First-principles data

ScCoSb [F-43m] by r2SCAN meta-GGA => ΔEf -0.6 eV per atom
BaMg2O7Si2 [C2/c] by r2SCAN meta-GGA => total magnetic moment per atom 0.0 μB/atom
BaAlAcO4 [P212121], temperature: 600 by Boltzmann equation in PET-MAD, on a structure that the potential relaxed and DFT didn't => proportion of lattice thermal conductivity due to interband phonon tunnelling at 600 K (Boltzmann transport, machine-learned interatomic potential) 42.41 %, proportion of heat-carrying phonon scattering due to 4-phonon interactions at 600 K (Peierls-Boltzmann equation, machine-learning force field) 8.6 %, mean free path above which phonons carry half of the heat at 600 K (Boltzmann transport, machine-learned potential) 8.7 nm, a-axis lattice thermal conductivity at 600 K (BTE, machine-learned potential) 1.31 W/(m·K), lattice contribution to the thermal conductivity along b at 600 K (Boltzmann transport, ML interatomic potential) 1.20 W/(m·K), lattice contribution to the c-axis thermal conductivity at 600 K from Boltzmann transport theory with a machine learning potential (MLP) 1.10 W/(m·K)
AgTe2 [P-3m1] by r2SCAN+rVV10 => volume 26 Å3/atom